According to r2SCAN meta-GGA, a Si dangling bond with three C back bonds near the interface of SiO2 on 4H-SiC{0001} polar faces (0.8 Å into the 4H-SiC from interface 1, the Si face, (0001), of 4H-SiC against SiO2, total charge 0, reaction: Si-H → bare Si + H in a nearby bond) (remark: one path at one site in one model; the bonds that change differ from those named; a lower spin state wasn't relaxed; the same calculation in HSE06 missed its lab check) has an activation energy of the reverse reaction of 1.88 eV.
At the rev-vdW-DF2 on r2SCAN+rVV10 geometries level, the reaction Si-CH3 + NH3 → Si-NH2 + CH4 of one molecule with one Si-CH3 bond in organosilicate glass (SiCOH) with one methyl group to three Si (modelled as Si30C10O55H30) (lowest found in a search over such bonds) (remark: the same calculation in r2SCAN+rVV10 missed its lab check on reaction energies; the glass is a bond-switching model) shows a reaction energy ΔE (from the isolated molecule and bare glass, byproduct released as gas, negative if favorable) of -0.80 eV.
At the r2SCAN meta-GGA level, a Ga atom (bonded to 4 O; 3.35 Å from the defect) at an O vacancy holding one H (charge +1; as H on metal; the missing O was bonded to 2 Ga and 1 Zn; nearest metals Ga at 1.9 Å, Zn at 1.9 Å, Ga at 2.4 Å, Ga at 2.4 Å and Ga at 3.4 Å) in amorphous In-Ga-Zn oxide (In:Ga:Zn = 2:1:1) (remark: such values missed their lab check; a learned potential made the glass) shows a ⁷¹Ga quadrupolar coupling constant C_Q of 12.0 MHz and an EFG asymmetry parameter η of 0.39.
According to PW6B95-D3(BJ) on a saddle from the learned potential OrbMol-v2, the protolytic elimination of HI from TaI5 + HCOOH to form Ta(HCOO)I4 in the gas phase (remark: not checked against measurements; DFT didn't confirm this saddle) has an electronic energy of the singlet transition state relative to the separated reactants of -11.5 kJ/mol.
At the RPBE//rev-vdW-DF2 level, Mo(CH3)F5* dissociation into MoF5* and CH3* on Mo(321) (remark: this method puts whole depositions too far uphill) shows a reaction energy E_rxn, non-interacting separate adsorbates of -1.83 eV.
According to ωB97M-V//ωB97X-D3(BJ), the gas-phase dissociative electron attachment e⁻ + SnCl2(OH2) → SnCl(OH2)⁻ (as loosely held pieces) + Cl (remark: not checked against measurements) has a thermochemical onset at 0 K of 2.88 eV.
At the rev-vdW-DF2 level, C_S in free-standing puckered monolayer SnS (remark: a further charge may be stable) shows a stable charge state at midgap Fermi level of 0.00 e.
According to ωB97M-V//ωB97X-D3(BJ), the gas-phase reaction NH3 + cyclo[CH2SiH2CH2SiH2] → CH3SiH2CH2SiH2NH2 (second reactant: a molecular model of a carbosilane ring of two Si; surface modeled: a low-k organosilicate) (remark: not checked against measurements) has a ΔH‡(298 K) relative to separated reactants on the singlet surface of 129.5 kJ/mol.
According to transition-state theory on rev-vdW-DF2//r2SCAN+rVV10, the reaction Ru(chd)(CO)3 → C9H7O3Ru* + H* (by C-H scission, on the surface's metal atoms; Ru(chd)(CO)3 = tricarbonyl(1,3-cyclohexadiene)ruthenium) at a full inhibitor layer of butanal (bound by butanal → C4H7O* + ½ H2; 5.6 per nm²), less one molecule per cell, on pristine TiN(100) (lateral cell area 1.78 nm², under 10 Pa of gas) (remark: not checked against measurements; a product has no bond to the surface, and might desorb; its electronic state is in doubt; with estimated vibrations) has a log10 of the rate constant of the reverse reaction in s⁻¹ at 250 °C of 10.4.
According to transition-state theory on optB88-vdW//r2SCAN+rVV10, the reaction pyridine → C5H4N* + H* (by C-H scission) on bare W(110) (1.13 nm² cell, gas at 10 Pa) (remark: r2SCAN+rVV10 missed its lab check on sticking probabilities; assumes that the H is carried off) has a log10 of the site-normalised net rate (s⁻¹) at 150 °C, parallel reactions not considered of 4.4, a log10 of the site-normalised net rate (s⁻¹) at 250 °C, parallel reactions not considered of 4.4, a log10 of the site-normalised net rate (s⁻¹) at 350 °C, parallel reactions not considered of 4.4 and a log10 of the site-normalised net rate (s⁻¹) at 450 °C, parallel reactions not considered of 4.3.
At the ωB97M-V//ωB97X-D3(BJ) level, the gas-phase dissociative electron attachment e⁻ + SiH3Br → SiH2Br⁻ + H (remark: not checked against measurements) shows a thermochemical onset at 0 K of 1.80 eV.
At the B2GP-PLYP-D3(BJ)//ωB97X-D3(BJ) level, gas-phase SiH3⁺ formation via e⁻ + AsH2(SiH3) → AsH2 + SiH3⁺ + 2e⁻ (remark: not checked against measurements) shows a thermochemical onset at 0 K of 10.74 eV.